Q: What does harmonic transition-state theory on r2SCAN+rVV10//rev-vdW-DF2 give for cyclo[C(CH)CH(O)CHCCCH]* → CHCCHCCCHCHO* on Ru(10-11) (remark: the same calculation in rev-vdW-DF2 missed its lab check on barriers)?
A: The log10 of the forward rate constant in s⁻¹ (200 °C) is 3.8, the log10 of the forward rate constant in s⁻¹ (300 °C) is 5.5, the log10 of the forward rate constant in s⁻¹ (400 °C) is 6.8 and the log10 of the backward rate constant in s⁻¹ (300 °C) is -2.7.

Task: estimate the harmonic transition-state theory on r2SCAN+rVV10//rev-vdW-DF2 result for MoF2* → MoF* + F* on Mo(110) already carrying 6.2 × 10¹⁴ O adatoms/cm² (1.12 nm² surface supercell) (remark: the same calculation in rev-vdW-DF2 missed its lab check on clean surfaces' barriers; the layer rearranges into a higher form than its reference, and a lower one may exist).
Answer: log10 of the forward rate constant in s⁻¹ (200 °C) 7.5, log10 of the forward rate constant in s⁻¹ (300 °C) 8.5, log10 of the forward rate constant in s⁻¹ (400 °C) 9.2 and log10 of the backward rate constant in s⁻¹ (300 °C, per site at unit coverages) 8.0